We ran LC-ωPBE-D3(BJ)/SMD//B3LYP-D4 on the rupture of the Hf–O linkage of HfF3–OSi(OH)3 (a molecular model of hafnium silicate) on reaction with HF in water (microsolvated by 3 extra waters, 1 mol/L etchant, metal binds the entering ligand first) (remark: this method missed its lab check; the metal has fewer neighbors than in many solids, so may react far more easily than its film; the metal may hold too few waters; ωB97M-V's barriers on metals are below measured ones; forms with a further bridge, which can be much lower, were left out) and found that its Gibbs energy barrier at 25 °C (largest rise from the reactants or any minimum reached first) is 34.5 kJ/mol and its log10 of the Eyring rate per bond in s⁻¹ (25 °C, 1 mol/L of etchant) is 6.8.
When the reaction H2O(g) → OH* + H* (dissociative adsorption; OH goes to the Al atom and H to the Sb atom) at two bonded surface atoms (bare Al and bare Sb) on clean AlSb(110) (1.61 nm² cell) is calculated with transition-state theory on HSE06-D3(BJ)//r2SCAN+rVV10 (remark: r2SCAN+rVV10 missed its lab check on barriers), the log10 of the rate of crossing the barrier in s⁻¹ (from the gas at 1 Torr, per free site, 400 °C) is 2.8, the log10 of the rate of crossing the barrier in s⁻¹ (from the gas at 1 Torr, per free site, 550 °C) is 2.8, the log10 of the rate of crossing the barrier in s⁻¹ (from the gas at 1 Torr, per free site, 700 °C) is 2.8, the log10 of the rate constant of crossing the barrier in s⁻¹ (from the adsorbed state, 400 °C) is 5.0, the log10 of the rate constant of crossing the barrier in s⁻¹ (from the adsorbed state, 550 °C) is 6.5 and the log10 of the rate constant of crossing the barrier in s⁻¹ (from the adsorbed state, 700 °C) is 7.6.
When Nb on Ta's site at the 1/2⟨111⟩ 71° mixed dislocation in Ta (Im-3m) (Burgers vector 1/2⟨111⟩, line along ⟨111⟩, glide plane (110), one defect per 8.5 Å of line) is calculated with DFT (PBEsol), the distance from Nb to its nearest atom (in the bulk) is 2.83 Å and the Löwdin charge of Nb (in the bulk) is 0.05 e.
When the recoil ejection of N from the surface of initially bare Cu(111), then modified (added N: 4.6 per nm²) (kick along the outward normal to the N atom, which has 4 N-Cu bonds to the surface and lies 0.03 Å below the highest atom, 0.66 nm² cell at 0 K) is calculated with r2SCAN meta-GGA, the mean length of its N-Cu bonds to the surface (before the kick) is 1.87 Å, the Bader charge of the kicked N (before the kick) is -1.05 e and the mean Bader charge of the Cu bonded to it (before the kick) is 0.36 e.